Simulation summary

| Formula | Space group | Method | Remark | Mixing enthalpy with respect to F-43m InSb and F-43m InAs [meV per atom] |
|---|---|---|---|---|
| In4Sb3As | P-43m | PBE+D3(BJ) | - | 15.28 |
| In4SbAs3 | P-43m | DFT-PBEsol | doubtful: it includes the strain energy of another functional's geometry | 17.28 |